{"compound": "tetragonal GaAlCo4Fe2C2", "space_group": "No. 139", "method": "mBEEF", "remark": "doubtful: it includes the strain energy of another functional's geometry", "mixing energy relative to FeCo2AlC and FeCo2GaC in the P4/mmm structure [meV atom⁻¹]": 1.103}